Simulation summary

Task: estimate the SevenNet-l3i5 (machine-learned potential) result for InGa2As2Sb [I-4m2].
Answer: bulk modulus B0 46 GPa

Q: What does r²SCAN give for hafnium at the niobium position (HfNb) in tetragonal Ba2FeNbO6 [P4/mmm] (1/4 substitution) (remark: not the ground state; doubtful)?
A: The net μ_spin per cell is 19 Bohr magnetons.

Task: estimate the HSE06+D3(BJ) result for a two-dimensional crystal of rhombohedral AcFBrI [R3m] (3-layer).
Answer: computed Eg (direct) 4.410 eV and hole effective mass mh* harmonically averaged over directions 0.706 mₑ

Task: estimate the PBEsol result for cubic MgS [I-43m].
Answer: modulus of rigidity (Hill average) 9.58 GPa, Hill-averaged Young's modulus 26.75 GPa, second-order elastic constant C11 46.52 GPa, second-order elastic constant C12 41.04 GPa, second-order elastic constant C44 20.60 GPa and Poisson's ratio (Hill) 0.396

Task: estimate the PBEsol+SOC result for tantalum at the yttrium position (TaY) in ThSi2-type YSi2 (1/10 substitution).
Answer: near-Fermi-level density of states (DOS, window half-width ≈ 0.4 eV) 0.431 states/eV per atom

Task: estimate the r²SCAN+D3(BJ) result for tetragonal Pd4Au3Al [I4/mmm] (remark: doubtful: it includes the strain energy of another functional's geometry).
Answer: E_f -0.4 eV/atom

Q: What does LDA give for a neutral tellurium vacancy (VTe) (4-fold site) in orthorhombic Cs2Te3 [Immm] (35-atom supercell)?
A: The largest atomic spin magnetic moment is 0.000 Bohr magnetons.

Q: What does HSE06 give for the cubic K2NiF6 (1 1 0) surface [Fm-3m] (film 11.4 angstroms in thickness)?
A: The computed energy gap is 4.5 eV.